Computed values

With r2SCAN+rVV10, we obtain for an inhibitor layer of methanethiol (bound by MeSH → CH3S* + ½ H2) on bare Cu(111) surface (1.48 nm² cell) (remark: this method missed its lab check on layers' densities and losses) a reaction energy per molecule for raising the grafting density from 4 to 4.7 nm⁻² of -1.22 eV, a reaction energy per molecule for raising the grafting density from 4.7 to 5.4 nm⁻² of -1.30 eV, a reaction energy per molecule for raising the grafting density from 5.4 to 6.1 nm⁻² of -1.31 eV and a reaction energy per molecule for raising the grafting density from 6.1 to 6.7 nm⁻² of 0.19 eV.
With rev-vdW-DF2, we obtain for an ordered monolayer of the carboxylic acid C13H26O2 (R-COOH → RCOO* + H*, R = dodecyl, H* on a surface anion) on clean monoclinic HfO2(001) (remark: not checked against measurements; a small difference, which magnifies errors; at one density or more, includes a rearrangement of the surface) a reaction energy ΔEr per molecule inserted into the monolayer (from 2.53 to 3.79 molecules/nm², negative if downhill) of -3.1 eV.